First-principles data

crystal	space group	functional	formation energy [eV per atom]
CoNi₂Sn₄	R3̄m, No. 166	DFT (PBEsol)	-0.19
Mg₄PdAu₂	R3̄m, No. 166	r2SCAN+SOC	-0.63